Cd3Zn3Se5Te (space group P3m1, No. 156) by SCAN0 -> calculated lowest direct band-gap energy E_dir 2.233 eV, median optical transition energy E_med 6.789 eV
Sn3SeTe2 (space group C2/c, No. 15) by vdW-DF2 (remark: doubtful: the gap is so narrow that the bands may be crossed or inverted) -> calculated lowest direct band-gap energy E_dir 0.059 eV